Task: estimate the HSE06 hybrid DFT result for C at the N position in In1 N1 (neutral, 1 unpaired electron) (remark: rough, as its electronic state depends on the k-points).
Answer: C–In distance (4th nearest In atom) 2.21 Å and spring constant along the line from carbon to the 4th closest indium atom 4.3 eV/Å²